First-principles data

With harmonic transition-state theory on RPBE//rev-vdW-DF2, we obtain for the loss of one H atom from adsorbed CH3CH(CH3)CHC(CH3)CH3 to the Ru(10-11) surface, leaving CH3C(CH3)CHC(CH3)CH3* and H* (remark: the reactant is unbound in this method, so this means little) a log10 k_f(200 °C) in s⁻¹ of 9.4, a log10 k_f(300 °C) in s⁻¹ of 10.0 and a log10 k_f(400 °C) in s⁻¹ of 10.4.